Q: What does DFT (PBEsol) give for the hexagonal Sn3Ni(10-10) surface (No. 176) (film thickness 12.2 Å)?
A: The surface energy is 0.51 J m⁻².

Q: What does PET-OMAD-S (machine-learned potential) give for the trigonal Zn6CuZr2(10-10) surface (No. 164) (film thickness 9.3 Å)?
A: The surface energy is 1.56 J m⁻².